Calculated properties

At the MS2 level, Ga2PCl (space group P-6m2) shows a calculated bandgap energy of 0.98 eV.
At the HSE level, magnesium nickel oxide (MgNiO2) (space group R-3m) shows a calculated bandgap energy of 4.82 eV.